1. fluorite-type platinum dialuminide in Fm-3m, No. 225, (110) surface plane, 8.4 Å film: rSCAN (remark: doubtful: it includes the strain energy of another functional's geometry) surface energy 1.4 J m⁻²